Calculated properties

compound	symmetry	system	method	result
Mg3SnO4 (magnesium tin oxide)	Cmmm	-	MACE-MPA-0 (machine-learned potential)	lowest optical phonon frequency at Γ (imaginary shown as negative) -92.64 1/cm
Na2LiAlH6 (sodium lithium aluminum hydride)	Fm-3m	+2% uniaxial strain along [110]	GGA-PBEsol	lowest optical phonon frequency at Γ (imaginary shown as negative) -302.5 1/cm; average electronic part of the relative permittivity 3.760; directionally averaged long-wavelength refractive index 1.939
WMoSe2Te2	P-6m2	+2.4% biaxial strain in the (0001) plane, other dimensions held	rev-vdW-DF2	average nearest-neighbor distance 2.660 angstrom; distance from tungsten to the closest atom in its first coordination shell 2.732 angstrom; maximum distance from W to its first-shell neighbors 2.732 angstrom
yttrium pyrogermanate	C2/m	on the lattice of Y2Si2O7	r²SCAN	calculated E_g 5.01 eV